1. W5Si3 (space group I4/mcm, No. 140), W5Si3-type structure, in tension along [001], other stresses relaxed: r2SCAN meta-GGA (remark: not checked against measurements; in r2SCAN an instability sets in before the peak) engineering strain corresponding to the ideal tensile strength 37.5 %